Calculated properties

r2SCAN gives calcium pyroniobate (Ca₂Nb₂O₇) (space group P1̄) a highest polar longitudinal frequency of 891 cm-1.

r2SCAN predicts that NaGaGe₂O₆ clinopyroxene has a highest polar longitudinal frequency of 951 cm-1.